{"formula": "OH-terminated amorphous SiO2 (4.1 OH nm⁻²)", "case": "Si2H6 adsorbed, 1.45 nm² cell", "xc": "r2SCAN+rVV10", "remark": "one patch of a glass that a learned potential made; the slab has a lower form", "change in the cell's dipole moment on adsorption (positive if its positive end points outward) [e Å]": 0.01, "zero-point correction to the adsorption energy [eV]": 0.03, "harmonic entropy of adsorption (250 °C, 1 bar) [J/(mol K)]": -136}